First-principles data

crystal, symmetry, system, method, work function [eV]
ScAu2In, Fm-3m, (331) surface, DFT-PBEsol, 4.36
AlPa3, I4/mmm, (110) surface plane, r2SCAN+rVV10, 3.68
Mg2CeSi2, P4/mmm, (100) surface plane, DFT (r2SCAN), 3.16
SnAu2Sc2, P4/mbm, (310) surface plane, DFT (r2SCAN), 4.13